DFT results

Ge2S3Sb2Se2 [Cm, no. 8] by DFT-LDA => ΔE_f -0.35 eV/atom
O3PbRu [I4/mcm, no. 140] by SevenNet-0 (machine-learned potential) => ΔE_f -0.98 eV/atom
Sb4Se3Te3 [C2/m] by PBE+D3(BJ) => ΔE_f -0.18 eV/atom
ordered Mg0.5Cd0.5Se0.25Te0.75 [C2, no. 5] by LAK (remark: doubtful: it includes the strain energy of another functional's geometry) => ΔE_f -0.86 eV/atom